| Formula | Symmetry | System | Functional | Result |
|---|---|---|---|---|
| AgNb$_3$ | Pm$\bar{3}$m | on the lattice of W3Ag | WC | DOS near E$_F$ (about ±0.2 eV) 1.117 states/eV per atom; average Fermi velocity 4.346 10⁵ m/s |
| 4H-silver | - | started as P63/mmc | optB86b-vdW | DOS near E$_F$ (about ±0.2 eV) 0.276 states/eV per atom |